LaRu<sub>2</sub>AsP [#107] | DFT (PBEsol) | enthalpy of formation -0.9 eV atom⁻¹
TaRe [#221] | RPA@r²SCAN | enthalpy of formation -0.5 eV atom⁻¹
PtNi<sub>2</sub>Si [#140] | optB86b-vdW | enthalpy of formation -0.5 eV atom⁻¹
Pb<sub>3</sub>MgSnTe<sub>5</sub> [#160] | BEEF-vdW | enthalpy of formation -0.5 eV atom⁻¹
NaGaSTe [#9] | HSE06 hybrid DFT | enthalpy of formation -0.9 eV atom⁻¹
RaAgSF [#129] | LDA+SOC (remark: doubtful: it includes the strain energy of another functional's geometry) | enthalpy of formation -2.1 eV atom⁻¹
TiRu<sub>3</sub>O<sub>8</sub> [#71] | r2SCAN meta-GGA | enthalpy of formation -1.7 eV atom⁻¹
ScZrTi<sub>2</sub>P<sub>2</sub> [#107] | DFT (PBEsol) | enthalpy of formation -1.3 eV atom⁻¹
Ag<sub>3</sub>ZrF<sub>7</sub> [#8] | DFT (PBEsol) | enthalpy of formation -2.2 eV atom⁻¹
Sn<sub>3</sub>PbSi [#160] | HSE06 hybrid DFT | enthalpy of formation 0.2 eV atom⁻¹
Sr<sub>5</sub>CaAg<sub>4</sub>Li<sub>2</sub> [#12] | HSE06 hybrid DFT | enthalpy of formation -0.1 eV atom⁻¹
CdHfAs<sub>2</sub> [#166] | r2SCAN meta-GGA | enthalpy of formation -0.6 eV atom⁻¹
PdAu<sub>2</sub>Zn [#99] | r²SCAN+rVV10 | enthalpy of formation -0.3 eV atom⁻¹
RbTaSe<sub>2</sub> [#187] | DFT-LDA | enthalpy of formation -1.0 eV atom⁻¹
Ti<sub>2</sub>ZnSn [#123] | r2SCAN meta-GGA | enthalpy of formation -0.2 eV atom⁻¹
Ru<sub>2</sub>NiAl<sub>3</sub> [#65] | PET-OMat-S (machine-learned potential) | enthalpy of formation -0.7 eV atom⁻¹
Ga4P2AsSb [Pmm2] | DFT-LDA | enthalpy of formation -0.3 eV atom⁻¹
Ba4Mg3ZnAl2 [Cm] | r²SCAN+SOC | enthalpy of formation -0.1 eV atom⁻¹
Sc2HfN2 [Immm] | OFR2 | enthalpy of formation -1.7 eV atom⁻¹
Co2Al3RuCu2 [I4mm] | DFT (PBEsol) (remark: doubtful: it relaxed to a cell whose proportions differ from the given one's by over 8%) | enthalpy of formation -0.2 eV atom⁻¹
Sc<sub>4</sub>Ag<sub>4</sub>Al<sub>3</sub>In [#44] | HSE06 hybrid DFT | enthalpy of formation -0.4 eV atom⁻¹
Ti<sub>3</sub>Cu<sub>2</sub> [#139] | rVV10 | enthalpy of formation -0.1 eV atom⁻¹
BaIr2Sb2 [I4/mmm] | PET-OMat-S (machine-learned potential) | enthalpy of formation -0.5 eV atom⁻¹
TiIrPtAu [#47] | vdW-DF3-opt1 | enthalpy of formation -0.6 eV atom⁻¹
AlIn<sub>3</sub>S<sub>4</sub>Se<sub>2</sub> [#8] | DFT-LDA (remark: doubtful: it includes the strain energy of another functional's geometry) | enthalpy of formation -0.7 eV atom⁻¹
HfTi2GeO8 [Imm2] | DFT-LDA (remark: doubtful: it includes the strain energy of another functional's geometry) | enthalpy of formation -3.2 eV atom⁻¹
MgNiTh<sub>2</sub>N<sub>4</sub> [#25] | HSE06 hybrid DFT | enthalpy of formation -1.0 eV atom⁻¹
LaAgGa<sub>2</sub>Al [#119] | r2SCAN meta-GGA | enthalpy of formation -0.6 eV atom⁻¹
Pb<sub>4</sub>ZnS<sub>3</sub>Se<sub>2</sub> [#107] | PET-OMat-S (machine-learned potential) | enthalpy of formation -0.5 eV atom⁻¹
Cu<sub>4</sub>Bi [#87] | r2SCAN meta-GGA | enthalpy of formation 0.2 eV atom⁻¹
Cd4SSeTe2 [Pmm2] | r2SCAN meta-GGA (remark: doubtful: it includes the strain energy of another functional's geometry) | enthalpy of formation -0.5 eV atom⁻¹
Cs2BaMnBr6 [P-3m1] | DFT-LDA (remark: doubtful: it includes the strain energy of another functional's geometry) | enthalpy of formation -1.8 eV atom⁻¹